molybdenum phosphide in P-6m2, no. 187, freestanding 1.11-nm-thick (0001)-oriented thin film, 7-atomic-layer slab, Mo termination on both surfaces, ordered Cl overlayer adsorbed on the upper one at a coverage of 5.5 atoms/nm² | PBEsol on rescaled r2SCAN geometries (remark: this method missed its lab check on elements' work functions) | mean work function φ (upper and lower surfaces): 4.31 eV
cobalt in Fm-3m, no. 225, freestanding 1.84-nm-thick (110)-oriented thin film, number of atomic layers N = 15 | RPBE on rescaled PBEsol geometries (remark: this method missed its lab check on elements' work functions) | electron work function: 4.19 eV
adsorbed layer of CH3 on Al-terminated NiAl(100), simulation cell of 1.0 nm² in the surface plane | rev-vdW-DF2 | work function for an areal density of 1.0 adsorbates per nm²: 4.28 eV | q_Bader per adsorbate (average, 1.0 nm⁻²): -0.75 e | work function for an areal density of 6.0 adsorbates per nm²: 4.52 eV | q_Bader per adsorbate (average, 6.0 nm⁻²): -0.72 e | work function for an areal density of 7.0 adsorbates per nm²: 4.52 eV | q_Bader per adsorbate (average, 7.0 nm⁻²): -0.72 e
Au in Fm-3m, free-standing 0.71 nm thick (111) film, 3 atomic layers, with 6.8 Cl atoms/nm² adsorbed in an ordered layer on the top face | PBEsol on rescaled r2SCAN geometries (remark: this method missed its lab check on elements' work functions) | mean work function φ (upper and lower surfaces): 5.67 eV
AlSc in Pm-3m, no. 221, freestanding 1.85-nm-thick (111)-oriented thin film, 19-layer slab, Al-terminated on both sides | RPBE on rescaled r2SCAN geometries (remark: this method missed its lab check on elements' work functions) | electron work function: 4.38 eV
adlayer of cod on Al/Cu-terminated η2-CuAl(001) (axes b < c < a), 1.23 nm² cell, cod: 1,5-cyclooctadiene | rev-vdW-DF2 (remark: a forced packing, past saturation) | work function for an areal density of 4.1 adsorbates per nm²: 4.25 eV | q_Bader per adsorbate (average, 4.1 nm⁻²): -1.08 e
OsAl in Pm-3m, free-standing 3.03 nm thick (111) film, 35 atomic layers, both faces Al-terminated | r2SCAN (remark: this method missed its lab check on elements' work functions) | electron work function: 4.82 eV
W(110) surface carrying 1.2 adsorbed nitrogen atoms per nm², with no termination before adsorption, lateral cell area of 0.85 nm² | r2SCAN+rVV10 (remark: this method missed its lab check on level shifts) | E_vac − EF: 5.01 eV | modification-induced work function change, ΔΦ: 0.07 eV